First-principles data

When CuHg2GaSe3S [Cm] is calculated with PET-OMat-S (machine-learned potential), the atomic volume is 25.5 Å^3/atom.

When AlMo [C2/m] is calculated with r2SCAN, the DOS near E$_{F}$ (about ±0.2 eV) is 0.580 states/eV per atom, the VRH shear modulus G is 78.23 GPa, the Young's modulus E in the Hill approximation is 205.2 GPa, the Poisson's ratio (Hill) is 0.311, the polycrystalline longitudinal sound velocity is 6.522 km/s and the transverse sound velocity v$_{t}$ of the polycrystalline aggregate is 3.414 km/s.

When Ru$_{2}$CuAl$_{6}$ [Immm] is calculated with r2SCAN, the DOS near E$_{F}$ (about ±0.2 eV) is 0.470 states/eV per atom.

We ran r2SCAN on W$_{2}$Mo$_{2}$CrN$_{5}$ [P3m1] (under an applied pressure of 15 GPa) and found that its atomic volume is 9.4 Å^3/atom.

We ran TPSSh on MgPb$_{3}$S$_{4}$ [C2/m] ((001) biaxial strain, ε = +2%) and found that its computed minimum direct band gap is 1.809 eV.

When ordered Zr$_{0.5}$Ti$_{0.5}$Ir$_{2}$Cu [P4/mmm] ((100) biaxial strain, ε = -1%) is calculated with MACE-MPA-0 (machine-learned potential), the strain energy E$_{s}$ is 3.431 meV per atom and the average in-plane stress (tensile positive) is -3.829 GPa.

When Fe$_{5}$RuPd$_{4}$ [Cmmm] ((100) biaxial strain, ε = -3%) is calculated with PBEsol, the atomic volume is 12.6 Å^3/atom.

We ran HISS on fluorite-type AuIn$_{2}$ (+3.6% shear deformation between [001] and [110]) and found that its computed band gap E$_{g}$ is 0.00 eV. When unstrained AuIn2 (Fm-3m) is measured, the band gap is 0 eV (a metal, no gap).

We ran PBEsol on Ta5WV4 [P4/mmm] and found that its formation enthalpy is 0.01 eV/atom.

When NbIr$_{2}$Al [Fm-3m] is calculated with PET-OMAD-S (machine-learned potential), the atomic volume is 15.0 Å^3/atom.

When lithium niobate-type zinc metagermanate is calculated with PBEsol, the computed band gap E$_{g}$ is 1.64 eV.

We ran PBEsol on ScMnSi [P4/nmm] and found that its DOS near E$_{F}$ (about ±0.2 eV) is 0.797 states/eV per atom, its near-E$_{F}$ spin polarization is -17.94 %, its maximum spin magnetic moment on a single atom is 1.937 μB, its magnetocrystalline anisotropy energy (positive for an easy axis) is 0.118 meV per atom, its MAE per unit volume (positive for easy-axis anisotropy) is 1.218 MJ/m³ and its m$_{L}$ (most magnetic element) is 0.017 μB.

We ran PBEsol on BaCrS$_{2}$ [P4/nmm] (moments aligned ↑↑↓↓) (remark: doubtful: the gap is so narrow that the bands may be crossed or inverted) and found that its computed band gap E$_{g}$ is 0.05 eV.

We ran EAM (force field) on Co$_{2}$Pt$_{4}$AuCu [P4mm] and found that its compression modulus is 213 GPa.

We ran PBEsol on Ti$_{8}$Fe$_{6}$IrRh [I4/mmm] and found that its second-order elastic constant C$_{13}$ is 161.0 GPa, its second-order elastic constant C$_{33}$ is 327.2 GPa, its second-order elastic constant C$_{44}$ is 73.14 GPa, its maximum spin magnetic moment on a single atom is 0.372 μB, its Poisson's ratio (Hill) is 0.332 and its polycrystalline longitudinal sound velocity is 6.245 km/s.

When In3Al2N2P3 [R3m] (-2% biaxial strain in the (0001) plane) is calculated with GAM, the atomic volume is 19.2 Å^3/atom.

We ran HSE06 on Sc$_{5}$AlGaN$_{7}$ [R3m] (-1.5% biaxial (0001) strain at constant perpendicular cell length) and found that its computed band gap E$_{g}$ is 1.17 eV.

We ran PBEsol on HgInSb [C2/m] (lattice fixed to that of HgBiSb) and found that its DOS near E$_{F}$ (about ±0.2 eV) is 0.534 states/eV per atom.

We ran BEEF-vdW on titanium(III) sulfide [R-3] and found that its DOS near E$_{F}$ (about ±0.2 eV) is 0.654 states/eV per atom.

We ran PBEsol on magnesium metastannate [R32] and found that its static ε$_{r}$ is 10.6. Experiment gives MgSnO3 (phase not stated) a static permittivity of 33 (ceramic, 293 K, at 1 MHz).

When Nb$_{2}$WReSe$_{8}$ [Pmm2] is calculated with rVV10, the DOS near E$_{F}$ (about ±0.4 eV) is 0.528 states/eV per atom, the near-E$_{F}$ spin polarization is 1.55 % and the maximum spin magnetic moment on a single atom is 0.130 μB.

When Ni$_{8}$AgAu$_{3}$ [P-6m2] (lattice fixed to that of Ni$_{8}$AgIn$_{3}$) is calculated with PBEsol, the net spin moment is 0.31 μ_B/atom.

When Ga$_{4}$GeO$_{4}$ [Cmc2$_{1}$] (lattice fixed to that of Al$_{4}$GeO$_{4}$) is calculated with r²SCAN0, the computed minimum direct band gap is 4.348 eV.

We ran vdW-DF2 on VCoGe2 [P4/nmm] and found that its atomic volume is 15.1 Å^3/atom.

When MgCoIrSn [F-43m] ((110) biaxial strain, ε = +3%) is calculated with PBEsol, the mass density is 10.69 g cm⁻³, the mean NN distance is 2.654 Å, the minimum distance from Ir to its nearest neighbors is 2.669 Å, the longest Ir–neighbour distance in the first coordination sphere is 2.752 Å and the ε$_{⊥}$ (normal to the (110) plane) is -2.478 %.

When Ba$_{2}$CdSe$_{3}$ [Pnma] is calculated with r2SCAN, the formation enthalpy is -1.86 eV/atom.

When Ni$_{3}$In$_{2}$Bi [P6/mmm] (P6/mmm chemical order, 67% hetero-pairs) is calculated with PBEsol (remark: doubtful: a label or description may not fit the structure that was computed), the DOS near E$_{F}$ (about ±0.4 eV) is 0.668 states/eV per atom and the ΔE vs. P-6m2 order is 17.92 meV per atom.

When MgCrSi$_{4}$O$_{10}$ [P4/ncc] is calculated with SevenNet-0 (machine-learned potential), the atomic volume is 12.5 Å^3/atom.

When Pt3S3TeSe2 [Cm] is calculated with PBEsol, the minimum distance from S to its nearest neighbors is 2.352 Å and the longest S–neighbour distance in the first coordination sphere is 2.444 Å.

When CaSnO3 [R-3] (+0.75% shear strain between [1-100] and [11-20]) is calculated with HSE06, the computed minimum direct band gap is 5.022 eV and the median of the energy distribution of optical transitions is 10.74 eV.

When VFe$_{5}$Al$_{2}$ [R-3m] is calculated with r2SCAN (remark: doubtful: the cell isn't fully relaxed), the computed band gap E$_{g}$ is 0.00 eV.

When LiYTi$_{2}$O$_{6}$ [R3] (uniaxial [11-20] strain of -0.5%) is calculated with HSE06 (remark: doubtful), the harmonic mean of the directional hole effective masses is 5.901 m_0.